DFT results

* MnCoPt2Ni2 in P2/m, (001) surface, 12.7 Å film: PBEsol+DMFT long-time d-shell moment in the paramagnet (maximum over sites) 3.793 Bohr magnetons, maximum instantaneous local moment of a d shell 3.912 Bohr magnetons
* Mg8Pd19AuP8 in #139: r²SCAN unit cell dimension a 8.095 Å, c-axis length 16.90 Å
* Hf2FeCu in #123: HLE17 DOS near E_F (about ±0.2 eV) 0.879 states/eV per atom, average Fermi velocity 3.495 10⁵ m/s, spin polarization near E_F -13.23 %, maximum atom-resolved spin moment 1.812 Bohr magnetons
* SrAg2Te2 (100) surface in #139, 4.2 Å film: r²SCAN VBM depth below vacuum 3.89 eV
* AgCu2Al in #99, neutral Ag on the Cu site (8-fold site), 32-atom cell: r²SCAN DOS near E_F (about ±0.4 eV) 0.252 states/eV per atom
* Na2Li2ZrS2O2 in #12: HSE06 O–neighbour distance averaged over the 3 closest atoms 2.083 Å, S–neighbour distance averaged over the 3 closest atoms 2.317 Å
* Zr6SnBi2 in P-62m, (10-10) surface, 20.0 Å film: r²SCAN surface energy per unit area 1.36 J/m2
* Ba3IrC3N3 in P63/m: TM (remark: doubtful: it includes the strain energy of another functional's geometry) E_f -0.65 eV/atom
* HfNb11 in Cmmm, (010) surface, 20.9 Å film: PBEsol DOS near E_F (about ±0.2 eV) 1.457 states/eV per atom
* NbVO5 in #62, H at the O position (site 3 of 4), 1 in 20: PBEsol (remark: doubtful) total magnetic moment per cell 0.405 Bohr magnetons, maximum atom-resolved spin moment 0.048 Bohr magnetons
* Ag6CuPt7 in #38: r²SCAN crystallographic density D_x 15.58 g cm⁻³, average nearest-neighbor distance ⟨d_NN⟩ 2.755 Å, unit cell dimension a 3.965 Å, b-axis lattice constant 3.944 Å, c-axis length 28.30 Å, Cu–neighbour distance averaged over the 8 closest atoms 2.710 Å
* HfZrTa2Si2 (100) surface in #107, 3.8 Å film: rev-vdW-DF2 computed energy band gap 0.00 eV